Calculated properties

RPBE//rev-vdW-DF2 predicts that the Ta(CH$_3$O)N adsorbate on an ε-TaN(10$\bar{1}$1) slab with N termination (remark: the same calculation in rev-vdW-DF2 missed its lab check) has an energy of formation from Ta(s), CH$_4$(g), H$_2$O(g), NH$_3$(g) and H$_2$(g) of -0.78 eV.
r2SCAN+rVV10//rev-vdW-DF2 gives C2 on Ru(0001) with 13.8 preadsorbed O atoms per nm² (supercell area of 1.02 nm²) (remark: the same calculation in rev-vdW-DF2 missed its lab check on clean surfaces) a formation energy relative to CH$_4$(g) and H$_2$(g) of 7.03 eV and a coverage-induced change in adsorption energy from the clean surface (positive if weaker) of 3.89 eV.
RPBE//rev-vdW-DF2 predicts that atomically adsorbed hydrogen on the Si termination of tetragonal MoSi$_2$(112) after preadsorption of 16.9 Si atoms per nm² (supercell area of 1.24 nm²) (remark: the same calculation in rev-vdW-DF2 missed its lab check on clean surfaces; the surface itself rearranges; the layer rearranges into a lower form than its reference; the layer has a lower arrangement that the search missed) has a ΔE$_f$ (vs. H$_2$(g)) of -0.60 eV and a coverage-induced change in adsorption energy from the clean surface (positive if weaker) of -0.12 eV.
optB88-vdW//rev-vdW-DF2 predicts that cyclo[CH2CH2CHCHCH] adsorbed on Ir(111) (remark: the same calculation in rev-vdW-DF2 missed its lab check) has a formation energy relative to CH$_4$(g) and H$_2$(g) of 3.58 eV.
optB88-vdW//rev-vdW-DF2 predicts that SiH$_3$ on Mo(110) with 8.0 preadsorbed O atoms per nm² (supercell area of 1.12 nm²) (remark: the same calculation in rev-vdW-DF2 missed its lab check on clean surfaces; the layer rearranges into a higher form than its reference, and a lower one may exist; an adsorbed state may be short-lived) has a formation energy relative to SiH$_4$(g) and H$_2$(g) of -1.05 eV and a coverage-induced change in adsorption energy from the clean surface (positive if weaker) of 0.91 eV.
HSE06 predicts that interstitial O in amorphous Ga-Zn oxide (Ga:Zn = 5:1) (at a site where it rests at charge 0 as a peroxide ion, with O bonded to Ga at 2.06 Å, Ga at 2.07 Å, and O bonded to Ga at 1.93 Å, Ga at 2.06 Å, Fermi level at the conduction band minimum, against ½O2) (remark: a learned potential made the glass; not checked against measurements, and a related check on crystals missed; a single hole may be bound too weakly; one site in one model) has an E$_f$ (q = -1) of -0.32 eV.
optB88-vdW//rev-vdW-DF2 predicts that the CCHCHCC adsorbate on the Al/Sc-terminated Al$_3$Sc(111) facet (remark: the same calculation in rev-vdW-DF2 missed its lab check) has a formation energy relative to CH$_4$(g) and H$_2$(g) of 6.69 eV.
r2SCAN gives F on O's site in amorphous In-Ga oxide (In:Ga = 1:2) (at an O site originally bonded to Ga at 1.86 Å, Ga at 1.87 Å, Ga at 2.06 Å, Fermi level at the conduction band minimum, against ½F2 and ½O2) (remark: a learned potential made the glass; not checked against measurements; one site in one model) an E$_f$ (q = +1) of -0.95 eV.